GGA-PBEsol predicts that adsorbed atomic F on the (110) surface of RuAl [Pm-3m] (unreconstructed, with the step along [1-11], on the vicinal (5 4 -1) surface with terraces 10.9 Å wide, one F per 10.3 Å of step, with F in the terrace's middle, bonded to 1 Al of the terrace) (remark: not checked against measurements; on a coarse k-mesh; may be a saddle) has an energy relative to the most stable mid-terrace site of 0.03 eV.